Calculated properties

Crystal  Symmetry  Functional  Atomic volume [Å^3/atom]
IrRhS3  P2/c, No. 13  DFT (r2SCAN)  15.8